DFT results

When near-interface oxygen vacancy in a-HfO2/a-Al2O3 (interface 1, depth 1.9 Å into a-HfO2, 3 hafnium neighbors) is calculated with HSE06 (remark: one site in one model; a metastable level; this method missed its lab check), the ε_vert(-1→-2) − E_VBM(a-HfO2) is 5.39 eV, the relaxation energy after the vertical transition from charge -1 to -2 is 0.94 eV, the ε_vert(-2→-1) − E_VBM(a-HfO2) is 3.55 eV, the relaxation energy after the vertical transition from charge -2 to -1 is 0.90 eV and the mass-weighted displacement ΔQ between charge states -1 and -2 is 5.3 amu^½ Å.